| Crystal | Symmetry | Method | Result |
|---|---|---|---|
| VO(SO4)·6H2O | P-1 | r2SCAN+U+rVV10 | 45 component of the elastic stiffness tensor in Voigt notation 1.1 GPa; 46 component of the elastic stiffness tensor in Voigt notation 1.0 GPa; 56 component of the elastic stiffness tensor in Voigt notation 1.5 GPa |
| alpha-MgPd3 | I4/mmm | DFT (r2SCAN) | 11 component of the elastic stiffness tensor in Voigt notation 170 GPa; 12 component of the elastic stiffness tensor in Voigt notation 135 GPa; 13 component of the elastic stiffness tensor in Voigt notation 128 GPa; 33 component of the elastic stiffness tensor in Voigt notation 171 GPa; 44 component of the elastic stiffness tensor in Voigt notation 74.0 GPa; 66 component of the elastic stiffness tensor in Voigt notation 69.1 GPa |
| Sc4PdGa3 | Pmm2 | DFT (r2SCAN) | 11 component of the elastic stiffness tensor in Voigt notation 103 GPa; 12 component of the elastic stiffness tensor in Voigt notation 79.8 GPa; 13 component of the elastic stiffness tensor in Voigt notation 57.9 GPa; 22 component of the elastic stiffness tensor in Voigt notation 147 GPa; 23 component of the elastic stiffness tensor in Voigt notation 57.1 GPa; 33 component of the elastic stiffness tensor in Voigt notation 174 GPa |
| C2Ta2Ti | C2/c | DFT (r2SCAN) | 44 component of the elastic stiffness tensor in Voigt notation 128 GPa; 55 component of the elastic stiffness tensor in Voigt notation 128 GPa; 66 component of the elastic stiffness tensor in Voigt notation 94.5 GPa; 15 component of the elastic stiffness tensor in Voigt notation 17.2 GPa; 25 component of the elastic stiffness tensor in Voigt notation -45.3 GPa; 35 component of the elastic stiffness tensor in Voigt notation 23.4 GPa |